DFT results

K2AuP [Cmcm] | hybrid DFT (HSE06) | computed band-gap energy: 1.49 eV
CuGa<sub>3</sub>As<sub>2</sub>Se<sub>2</sub> [P-4m2] | hybrid DFT (HSE06) | computed band-gap energy: 1.04 eV
GaAlSb<sub>2</sub> [P-4m2] | hybrid DFT (HSE06) | computed band-gap energy: 1.10 eV
CsCl-type cesium iodide | DFT (r2SCAN) | computed band-gap energy: 4.51 eV; vs observed: band gap = 6.3 eV (B2 (CsCl-type))